Calculated properties

compound & symmetry & case & method & remark & result \\
\hline
SiO$_{2}$ on (1$\bar{1}$00)-oriented GaN & - & Ga atom (bonded to 3 N at 2.00 to 2.01 Å; 0.0 Å from the defect's centre; 0.7 Å into the GaN from the interface) at a Ga dangling bond (backed by three N) (charge 0; spin moment 1 μB; 0.7 Å into the GaN from the interface) in a stack & r²SCAN ΔSCF on HSE06 geometries & atoms' shifts narrowly missed their lab check; one small model of the interface; the mean of any spin-split line & core-level Ga 2p binding-energy shift (relative to the mean line inside the GaN without the defect) -0.20 eV \\
Ga-Zn-O in the amorphous phase (Ga:Zn at. ratio 5:1) & - & Ga atom (with a share of the trapped electrons; neighbours O at 1.84, 1.94 and 2.00 Å; nearest metal Ga at 2.46 Å; 1.52 Å from the defect) at an O vacancy (charge 0; the missing O was bonded to 3 Ga; nearest metals Ga at 1.5 Å, Ga at 1.6 Å, Ga at 2.1 Å, Ga at 3.6 Å and Ga at 3.7 Å) & LAK ΔSCF on r²SCAN geometries & not checked against measurements; a learned potential made the glass & core-level Ga 2p binding-energy shift (relative to its element's mean in the defect-free film) -0.16 eV \\
amorphous In-Ga-Zn oxide (In:Ga:Zn = 1:1:4) & - & random atom, defect-free & LAK ΔSCF on r²SCAN geometries & not checked against measurements; a learned potential made the glass & core-level Ga 2p binding-energy shift (relative to its element's mean in the defect-free film, mean over 12 sites) 0.00 eV; core-level Ga 2p binding-energy shift (relative to its element's mean in the defect-free film, lowest of 12 sites) -0.41 eV; core-level Ga 2p binding-energy shift (relative to its element's mean in the defect-free film, highest of 12 sites) 0.47 eV; scatter (1σ) of the core-level Ga 2p binding-energy shift (over 12 sites) 0.26 eV; core-level In 3d binding-energy shift (relative to its element's mean in the defect-free film, mean over 12 sites) -0.05 eV; core-level In 3d binding-energy shift (relative to its element's mean in the defect-free film, lowest of 12 sites) -0.34 eV \\
In-Ga-O in the amorphous phase (In:Ga at. ratio 1:5) & - & Ga atom (with a share of the trapped electrons; neighbours O at 1.88, 1.89 and 1.96 Å; nearest metal Ga at 2.41 Å; 2.7 Å from the defect) at interstitial H (charge -1; as a hydroxyl; nearest metals Ga at 2.3 Å, Ga at 2.5 Å, Ga at 2.6 Å, Ga at 2.7 Å and Ga at 2.7 Å) & HSE06 ΔSCF on r²SCAN geometries & not checked against measurements; a learned potential made the glass; metals trap two of the electrons, and in HSE06 such forms are almost never as stable as charge +1; includes a lasting rearrangement of the glass; without the cell's charged background, about 0.2 eV higher per unit of positive charge & core-level Ga 2p binding-energy shift (relative to its element's mean in the defect-free film) -0.80 eV \\
a-InGaZnO (In:Ga:Zn = 3:2:1) & - & Ga atom (neighbours O at 1.81, 1.81, 1.86 and 1.94 Å; nearest metal Zn at 3.11 Å; 3.5 Å from the defect) at an O vacancy (charge +2; the missing O was bonded to 1 In and 2 Ga; nearest metals In at 1.9 Å, Ga at 2.2 Å, Ga at 2.7 Å, Ga at 3.4 Å and Ga at 3.5 Å) & HSE06 ΔSCF on r²SCAN geometries & not checked against measurements; a learned potential made the glass; includes a lasting rearrangement of the glass; without the cell's charged background, about 0.2 eV higher per unit of positive charge & core-level Ga 2p binding-energy shift (relative to its element's mean in the defect-free film) -0.71 eV \\
pseudomorphic Al$_{0.25}$Ga$_{0.75}$N layer on a GaN(0001) substrate & - & Ga atom (bonded to 3 N at 1.93 to 1.94 Å; 2.0 Å from the defect's centre; 1.6 Å into the Al0.25Ga0.75N from the interface at the Ga face (0001) of GaN) at an N vacancy (charge +1; 1.0 Å into the Al0.25Ga0.75N from the interface at the Ga face (0001) of GaN) in a stack & PBEsol ΔSCF on HSE06 geometries & atoms' shifts narrowly missed their lab check; one small model of the interface; the alloy is an ordered stand-in & core-level Ga 2p binding-energy shift (relative to the same atom without the defect) 0.53 eV; initial-state part of the Ga 2p shift (relative to the same atom without the defect) 0.92 eV; final-state (screening) part of the Ga 2p shift (relative to the same atom without the defect) -0.39 eV \\
Ga-Zn-O in the amorphous phase (Ga:Zn at. ratio 1:2) & - & Ga atom (with a share of the trapped electrons; neighbours O at 1.84, 1.89 and 1.96 Å; nearest metal Zn at 2.52 Å; 1.59 Å from the defect) at an O vacancy holding one H (charge -1; as H on metal; the missing O was bonded to 1 Ga and 2 Zn; nearest metals Zn at 1.4 Å, Ga at 1.6 Å, Zn at 2.3 Å, Zn at 3.2 Å and Zn at 3.3 Å) & r²SCAN ΔSCF & not checked against measurements; a learned potential made the glass; metals trap two of the electrons, and in HSE06 such forms are almost never as stable as charge +1; without the cell's charged background, about 0.2 eV higher per unit of positive charge & core-level Ga 2p binding-energy shift (relative to its element's mean in the defect-free film) -1.00 eV \\
amorphous In-Ga oxide (In:Ga = 3:1) & - & Ga atom (neighbours O at 1.86, 1.88, 1.90, 2.00 and 2.15 Å; nearest metal Ga at 2.96 Å; 2.19 Å from the defect) at an O vacancy (charge +2; the missing O was bonded to 3 In and 1 Ga; nearest metals In at 2.0 Å, In at 2.0 Å, Ga at 2.2 Å, In at 2.6 Å and Ga at 3.7 Å) & r²SCAN ΔSCF & not checked against measurements; a learned potential made the glass; without the cell's charged background, about 0.2 eV higher per unit of positive charge & core-level Ga 2p binding-energy shift (relative to its element's mean in the defect-free film) 0.08 eV \\
a-InGaZnO (In:Ga:Zn = 3:1:1) & - & Ga atom (with a share of the trapped electrons; neighbours O at 1.86, 1.90 and 1.91 Å; nearest metal In at 2.70 Å; 1.71 Å from the defect) at an O vacancy with one H 2.9 Å away (charge -1; as H on metal; the missing O was bonded to 2 In, 1 Ga and 1 Zn; the metals nearest to the vacant site are In at 1.4 Å, Ga at 1.7 Å, In at 2.5 Å, Zn at 2.5 Å and In at 3.6 Å) & LAK ΔSCF on r²SCAN geometries & not checked against measurements; a learned potential made the glass; metals trap two of the electrons, and in HSE06 such forms are almost never as stable as charge +1; without the cell's charged background, about 0.2 eV higher per unit of positive charge & core-level Ga 2p binding-energy shift (relative to its element's mean in the defect-free film) -0.59 eV \\
In-Ga-O in the amorphous phase (In:Ga at. ratio 1:2) & - & nearest metal to an H on metal at interstitial H (charge -1) & r²SCAN ΔSCF & not checked against measurements; a learned potential made the glass; without the cell's charged background, about 0.2 eV higher per unit of positive charge; some sites include a lasting rearrangement of the glass; most sites probably have a lower form & core-level Ga 2p binding-energy shift (relative to its element's mean in the defect-free film, mean over 22 sites where that is Ga) -0.29 eV; core-level Ga 2p binding-energy shift (relative to its element's mean in the defect-free film, lowest of 22 sites where that is Ga) -0.59 eV; core-level Ga 2p binding-energy shift (relative to its element's mean in the defect-free film, highest of 22 sites where that is Ga) 0.12 eV; core-level Ga 2p binding-energy shift (relative to its element's mean in the defect-free film, mean over the 8 sites where it's bonded to 3 O and 1 H) -0.33 eV; core-level Ga 2p binding-energy shift (relative to its element's mean in the defect-free film, mean over the 12 sites where it's bonded to 4 O and 1 H) -0.28 eV; core-level In 3d binding-energy shift (relative to its element's mean in the defect-free film, mean over 10 sites where that is In) -0.10 eV \\
GaN & - & P$_\text{N}$-Li$_\text{Ga}$ pair, charge -2, atom: Ga with 3 N at 1.96 Å and 1 P at 2.19 Å, 2.2 Å from the defect & HSE06 ΔSCF on r²SCAN geometries & such values missed their lab check, which had only other elements & core-level Ga 2p binding-energy shift (relative to the perfect crystal) -1.04 eV \\
a-InGaZnO (In:Ga:Zn = 2:3:1) & - & Ga atom (with a share of the trapped electrons; neighbours O at 1.87, 1.92 and 1.96 Å; nearest metal In at 3.07 Å; 1.59 Å from the defect) at an O vacancy (charge 0; the missing O was bonded to 2 In and 2 Ga; nearest metals Ga at 1.6 Å, In at 2.0 Å, In at 2.2 Å, Ga at 2.2 Å and Zn at 3.5 Å) & r²SCAN ΔSCF & not checked against measurements; a learned potential made the glass & core-level Ga 2p binding-energy shift (relative to its element's mean in the defect-free film) 0.01 eV \\
amorphous In-Ga oxide (In:Ga = 1:1) & - & Ga atom (neighbours O at 1.85, 1.88, 1.94 and 1.95 Å; H at 1.77 Å; nearest metal Ga at 2.93 Å; 1.77 Å from the defect) at interstitial H (charge -1; as H on metal; nearest metals Ga at 1.8 Å, In at 2.1 Å, In at 2.3 Å, In at 3.0 Å and Ga at 3.3 Å) & HSE06 ΔSCF on r²SCAN geometries & not checked against measurements; a learned potential made the glass; usually not the lowest form at this charge; without the cell's charged background, about 0.2 eV higher per unit of positive charge & core-level Ga 2p binding-energy shift (relative to its element's mean in the defect-free film) -0.47 eV \\
bixbyite In$_{2}$O$_{3}$ & Ia$\bar{3}$, No. 206 & v$_\text{In}$-Ga$_\text{In}$ pair, charge -1, on the In site with 6 O at 2.13 to 2.23 Å, atom: Ga with 5 O at 1.88 to 2.12 Å, part of the defect & PBEsol ΔSCF on r²SCAN geometries & such values missed their lab check, which had only other elements & core-level Ga 2p binding-energy shift (relative to Ga on In's site at charge 0) -0.34 eV \\
GaAs & - & H$_\text{i}$-S$_\text{As}$ pair, charge 0, atom: Ga with 1 H at 1.61 Å and 3 As at 2.42 Å, 1.6 Å from the defect & r²SCAN ΔSCF & such values missed their lab check, which had only other elements; one k-point can split like atoms by about 0.3 eV & core-level Ga 2p binding-energy shift (relative to the perfect crystal) -0.45 eV; initial-state part of the Ga 2p shift (relative to the perfect crystal) -0.43 eV; final-state (screening) part of the Ga 2p shift (relative to the perfect crystal) -0.02 eV \\
Ga-Zn-O in the amorphous phase (Ga:Zn at. ratio 2:1) & - & metal atom (of those within 4 Å) whose 1s level changes most at interstitial H (charge +1) & HSE06 ΔSCF on r²SCAN geometries & not checked against measurements; a learned potential made the glass; without the cell's charged background, about 0.2 eV higher per unit of positive charge; some sites include a lasting rearrangement of the glass & core-level Ga 2p binding-energy shift (relative to its element's mean in the defect-free film, mean over 19 sites where that is Ga) 0.20 eV; core-level Ga 2p binding-energy shift (relative to its element's mean in the defect-free film, lowest of 19 sites where that is Ga) -0.54 eV; core-level Ga 2p binding-energy shift (relative to its element's mean in the defect-free film, highest of 19 sites where that is Ga) 0.78 eV; core-level Ga 2p binding-energy shift (relative to its element's mean in the defect-free film, mean over the 14 sites where it's bonded to 4 O) 0.25 eV; core-level Ga 2p binding-energy shift (relative to its element's mean in the defect-free film, mean over the 4 sites where it's bonded to 5 O) 0.24 eV; core-level Zn 2p binding-energy shift (relative to its element's mean in the defect-free film, mean over 13 sites where that is Zn) 0.26 eV \\
a-InGaZnO (In:Ga:Zn = 1:2:1) & - & Ga atom (with a share of the trapped electrons; neighbours O at 1.86, 1.98 and 1.99 Å; nearest metal Zn at 2.36 Å; 3.17 Å from the defect) at interstitial H (charge -1; as a hydroxyl; nearest metals Zn at 2.2 Å, Ga at 2.2 Å, In at 2.7 Å, Zn at 2.8 Å and Ga at 3.1 Å) & HSE06 ΔSCF on r²SCAN geometries & not checked against measurements; a learned potential made the glass; metals trap two of the electrons, and in HSE06 such forms are almost never as stable as charge +1; without the cell's charged background, about 0.2 eV higher per unit of positive charge & core-level Ga 2p binding-energy shift (relative to its element's mean in the defect-free film) -0.67 eV \\
In-Ga-O in the amorphous phase (In:Ga at. ratio 2:1) & - & Ga atom (neighbours O at 1.80, 1.86, 1.88 and 1.89 Å; nearest metal In at 2.98 Å; 2.52 Å from the defect) at an O vacancy (charge +2; the missing O was bonded to 3 Ga; nearest metals Ga at 2.2 Å, Ga at 2.5 Å, Ga at 2.6 Å, Ga at 2.8 Å and Ga at 3.1 Å) & HSE06 ΔSCF on r²SCAN geometries & not checked against measurements; a learned potential made the glass; the structure isn't a minimum in HSE06; without the cell's charged background, about 0.2 eV higher per unit of positive charge & core-level Ga 2p binding-energy shift (relative to its element's mean in the defect-free film) 0.56 eV \\
a-InGaZnO (In:Ga:Zn = 1:4:1) & - & Ga atom (neighbours O at 1.86, 1.96, 2.01 and 2.03 Å; H at 1.57 Å; nearest metal Ga at 2.90 Å; 1.57 Å from the defect) at an O vacancy with one H 2.6 Å away (charge -1; as H on metal; the missing O was bonded to 1 In and 2 Ga; the metals nearest to the vacant site are Ga at 1.4 Å, In at 1.9 Å, Ga at 2.1 Å, Zn at 3.1 Å and Ga at 3.4 Å) & LAK ΔSCF on r²SCAN geometries & not checked against measurements; a learned potential made the glass; metals trap two of the electrons, and in HSE06 such forms are almost never as stable as charge +1; without the cell's charged background, about 0.2 eV higher per unit of positive charge & core-level Ga 2p binding-energy shift (relative to its element's mean in the defect-free film) -0.76 eV \\
amorphous-phase Ga$_{2}$O$_{3}$ & - & Ga atom (with a share of the trapped electrons; neighbours O at 1.86, 1.97 and 1.97 Å; nearest metal Ga at 2.62 Å; 1.56 Å from the defect) at an O vacancy (charge 0; the missing O was bonded to 3 Ga; nearest metals Ga at 1.6 Å, Ga at 1.7 Å, Ga at 1.8 Å, Ga at 3.2 Å and Ga at 3.4 Å) & LAK ΔSCF on r²SCAN geometries & not checked against measurements; a learned potential made the glass & core-level Ga 2p binding-energy shift (relative to its element's mean in the defect-free film) -0.54 eV \\
amorphous In-Ga-Zn oxide (In:Ga:Zn = 2:1:2) & - & metal with a share of the trapped electrons at an O vacancy (charge 0) & HSE06 ΔSCF on r²SCAN geometries & not checked against measurements; a learned potential made the glass; some sites may ionize in a larger cell; some sites include a lasting rearrangement of the glass & core-level Ga 2p binding-energy shift (relative to its element's mean in the defect-free film, mean over 16 sites where that is Ga) -0.33 eV; core-level Ga 2p binding-energy shift (relative to its element's mean in the defect-free film, lowest of 16 sites where that is Ga) -1.00 eV; core-level Ga 2p binding-energy shift (relative to its element's mean in the defect-free film, highest of 16 sites where that is Ga) 0.14 eV; scatter (1σ) of the core-level Ga 2p binding-energy shift (over 16 sites where that is Ga) 0.30 eV; core-level Ga 2p binding-energy shift (relative to its element's mean in the defect-free film, mean over the 13 sites where it's bonded to 3 O) -0.37 eV \\
Al$_{2}$O$_{3}$ on (0001)-oriented GaN & - & Ga atom (bonded to 1 O at 1.91 Å and 3 N at 1.95 to 1.97 Å; 5.2 Å from the defect's centre; 0.8 Å into the GaN from the interface at the Ga face (0001) of GaN) at a Ga vacancy (charge +3; 6.1 Å into the GaN from the interface at the Ga face (0001) of GaN) in a stack & r²SCAN ΔSCF on HSE06 geometries & atoms' shifts narrowly missed their lab check; one small model of the interface; the glass has partly ordered; atoms move off their sites & core-level Ga 2p binding-energy shift (relative to the mean line inside the GaN without the defect) 1.33 eV \\
amorphous In-Ga-Zn oxide (In:Ga:Zn = 1:3:2) & - & Ga atom (with a share of the trapped electrons; neighbours O at 1.95, 1.95 and 1.98 Å; nearest metal Zn at 2.56 Å; 1.46 Å from the defect) at an O vacancy with one H 2.6 Å away (charge -1; as H on metal; the missing O was bonded to 1 Ga and 3 Zn; the metals nearest to the vacant site are Ga at 1.5 Å, Zn at 1.7 Å, Zn at 1.8 Å, Zn at 3.0 Å and Ga at 3.3 Å) & r²SCAN ΔSCF & not checked against measurements; a learned potential made the glass; metals trap two of the electrons, and in HSE06 such forms are almost never as stable as charge +1; without the cell's charged background, about 0.2 eV higher per unit of positive charge & core-level Ga 2p binding-energy shift (relative to its element's mean in the defect-free film) -0.30 eV \\
amorphous InGaZnO4 (cooled at 3 K/ps) & - & Ga atom (neighbours O at 1.75, 1.77 and 1.78 Å; nearest metal Ga at 3.07 Å; 2.72 Å from the defect) at an O vacancy (charge +2; the missing O was bonded to 1 Ga and 2 Zn; nearest metals Zn at 2.2 Å, Ga at 2.7 Å, Zn at 2.8 Å, Zn at 3.0 Å and Ga at 3.5 Å) & HSE06 ΔSCF on r²SCAN geometries & not checked against measurements; a learned potential made the glass; includes a lasting rearrangement of the glass; without the cell's charged background, about 0.2 eV higher per unit of positive charge & core-level Ga 2p binding-energy shift (relative to its element's mean in the defect-free film) 1.16 eV \\
a-InGaZnO (In:Ga:Zn = 3:1:2) & - & Ga atom (neighbours O at 1.87, 1.92, 1.96 and 2.02 Å; H at 1.73 Å; nearest metal In at 3.03 Å; 1.73 Å from the defect) at interstitial H (charge -1; as H on metal; nearest metals Ga at 1.7 Å, In at 1.9 Å, In at 2.3 Å, Zn at 3.2 Å and Ga at 3.5 Å) & LAK ΔSCF on r²SCAN geometries & not checked against measurements; a learned potential made the glass; usually not the lowest form at this charge; without the cell's charged background, about 0.2 eV higher per unit of positive charge & core-level Ga 2p binding-energy shift (relative to its element's mean in the defect-free film) 0.11 eV \\
HfO$_{2}$ on InGaZn$_{4}$O$_{7}$ (both amorphous) & - & Ga atom (bonded to 3 O at 1.92 to 1.99 Å and 1 Hf at 3.13 Å; 1.5 Å from the defect's centre; 0.5 Å into the amorphous InGaZn4O7 from the interface) at an O vacancy (charge 0; 0.6 Å into the amorphous InGaZn4O7 from the interface) in a stack & HSE06 ΔSCF & atoms' shifts narrowly missed their lab check; one small model of the interface & core-level Ga 2p binding-energy shift (relative to the same atom without the defect) -0.79 eV \\
SiO$_{2}$ on InGaZnO$_{4}$ (both amorphous) & - & Ga atom (bonded to 4 O at 1.81 to 1.97 Å; 2.7 Å from the defect's centre; 3.0 Å into the amorphous InGaZnO4 from the interface) at an O vacancy with added Cl (charge +1; 2.5 Å into the amorphous InGaZnO4 from the interface) in a stack & r²SCAN ΔSCF on HSE06 geometries & atoms' shifts narrowly missed their lab check; one small model of the interface; includes a wider rearrangement of the stack & core-level Ga 2p binding-energy shift (relative to the mean line inside the amorphous InGaZnO4 without the defect) 0.30 eV \\
amorphous Ga-Zn oxide (Ga:Zn = 1:1) & - & Ga atom (neighbours O at 1.81, 1.87 and 1.87 Å; H at 1.59 Å; nearest metal Zn at 2.93 Å; 1.59 Å from the defect) at an O vacancy holding one H (charge -1; as H on metal; the missing O was bonded to 2 Ga and 1 Zn; nearest metals Ga at 1.8 Å, Ga at 1.8 Å, Zn at 2.4 Å, Zn at 3.0 Å and Zn at 3.3 Å) & r²SCAN ΔSCF & not checked against measurements; a learned potential made the glass; metals trap two of the electrons; without the cell's charged background, about 0.2 eV higher per unit of positive charge & core-level Ga 2p binding-energy shift (relative to its element's mean in the defect-free film) -0.59 eV \\
a-InGaZnO (In:Ga:Zn = 5:1:3) & - & Ga atom (with a share of the trapped electrons; neighbours O at 1.95, 1.98, 2.05 and 2.15 Å; nearest metal Zn at 2.75 Å; 1.56 Å from the defect) at an O vacancy with one H 3.0 Å away (charge -1; as H on metal; the missing O was bonded to 1 Ga and 2 Zn; the metals nearest to the vacant site are Ga at 1.6 Å, Zn at 1.7 Å, Zn at 2.0 Å, Zn at 3.0 Å and Zn at 3.2 Å) & r²SCAN ΔSCF & not checked against measurements; a learned potential made the glass; it may ionize in a larger cell; metals trap two of the electrons, and in HSE06 such forms are almost never as stable as charge +1; without the cell's charged background, about 0.2 eV higher per unit of positive charge & core-level Ga 2p binding-energy shift (relative to its element's mean in the defect-free film) -0.16 eV \\
GaP & - & O$_\text{P}$-Cd$_\text{Ga}$ pair, charge -2, atom: Ga with 3 P at 2.42 to 2.53 Å, 1 Cd at 2.79 Å and 1 O at 2.90 Å, 2.8 Å from the defect & PBEsol ΔSCF on r²SCAN geometries & such values missed their lab check, which had only other elements; one k-point can split like atoms by about 0.3 eV & core-level Ga 2p binding-energy shift (relative to the perfect crystal) -1.35 eV \\
a-InGaZnO (In:Ga:Zn = 1:3:6) & - & Ga atom (neighbours O at 1.82, 1.84, 1.85 and 1.91 Å; nearest metal Ga at 3.02 Å), defect-free, quenched sample 8 & HSE06 ΔSCF on r²SCAN geometries & not checked against measurements; a learned potential made the glass & core-level Ga 2p binding-energy shift (relative to its element's mean in the defect-free film) 0.01 eV \\
amorphous In-Ga-Zn oxide (In:Ga:Zn = 10:1:1) & - & Ga atom (neighbours O at 1.80, 1.83 and 1.86 Å; H at 1.59 Å; nearest metal Ga at 3.03 Å; 1.59 Å from the defect) at an O vacancy holding two H (charge 0; as two H on metals; the missing O was bonded to 2 Ga and 1 Zn; nearest metals Ga at 1.6 Å, Ga at 2.1 Å, Zn at 2.1 Å, Ga at 3.2 Å and In at 3.5 Å) & r²SCAN ΔSCF & not checked against measurements; a learned potential made the glass; includes a lasting rearrangement of the glass & core-level Ga 2p binding-energy shift (relative to its element's mean in the defect-free film) -0.17 eV \\